Simulation summary

PBEsol run on L10 NiFe finished: N(E) within ~0.4 eV of E_F = 0.800 states/eV per atom, spin polarization ratio near the Fermi energy = -24.81 %, largest atomic spin magnetic moment = 2.536 μ_B [measured: Fe0.5Ni0.5 (alloy, Fm-3m): ordered moment 2.54 μB (single crystal, for Fe, 300 K, disordered, neutron scattering)]
PBE+D3(BJ) run on trilithium bismuthide (Li₃Bi) (P6₃/mmc), (0001) facet, 4.2 Å film finished: γ_surf = 0.59 J/m^2
HSE06@PBE run on Sn₃S₂Se₄ (R3) finished: computed band gap E_g = 1.57 eV
PBE+rVV10L+U run on CrNbO4 (I41md) finished: magnetic moment per atom = 0.50 Bohr magnetons per atom
r2SCAN run on ZrLi (P4/nmm), (1 0 0) facet, 4.5 Å film finished: computed band gap E_g = 0.00 eV
PBE run on VTaC₂ (P4/mmm), neutral carbon vacancy defect (next to 4 Ta and 2 V), 32-atom cell finished: N(E) within ~0.4 eV of E_F = 0.557 states/eV per atom
r2SCAN+D3(BJ) run on Te₆O₁₁Br₂ (Cmcm), substitutional bismuth impurity at the tellurium site (3-fold site), 1 in 12 finished: unit-cell edge length a = 11.80 Å, cell length b = 6.948 Å, unit-cell parameter c = 15.65 Å, doped-site bond distance d_avg, averaged over the 3 nearest neighbours = 2.194 Å, change in average atomic volume = 0.935 %
PET-OMat-S (machine-learned potential) run on W2Mo (I4/mmm), (001) surface, 14.2 Å film finished: γ_surf = 3.90 J/m^2